Computed values

hybrid DFT (HSE06) gives La on Zr's site next to W on Hf's site in HfZrO4 (Pc) (polar orthorhombic phase, Hf and Zr in alternate (001) planes, charge -2, spin 3/2, about C1 symmetry, nucleus: Zr with 7 O at 2.05 to 2.22 Å, 3.48 Å from the atom with the most spin) a spin-up minus spin-down electron count in the atom's Voronoi cell of 0.010 electrons, a l = 0 projected spin population in the atom's PAW sphere of 0.003 electrons and an integrated d spin density inside the atomic PAW sphere of 0.007 electrons.
transition-state theory on r2SCAN+rVV10 predicts that the reaction Si-O + CH3OH → Si-OCH3 + H-O of one molecule with one Si-O bond in organosilicate glass (SiCOH) with one methyl group to three Si (modelled as Si30C10O55H30) (at one 1.64 Å bond picked as typical, with the attacked Si bonded to 3 O and 1 C, and the leaving O to 2 Si at an angle of 132° to the bond) (remark: not checked against measurements; the glass is a bond-switching model; no tunnelling or back reaction) has a log10(A/s⁻¹) at 25 °C (ZPE term included in A) of 13.1, a common logarithm of the rate constant in s⁻¹ at T = 400 °C, given a molecule neighboring the bond of -0.3, a log10 of the rate in s⁻¹, normalized per bond, at the equilibrium gas loading for 1 bar and 400 °C of -4.3, a log10(A/s⁻¹) at 400 °C (ZPE term included in A) of 12.1, a common logarithm of the rate constant in s⁻¹ at T = 900 °C, given a molecule neighboring the bond of 4.7 and a log10 of the rate in s⁻¹, normalized per bond, at the equilibrium gas loading for 1 bar and 900 °C of -0.4.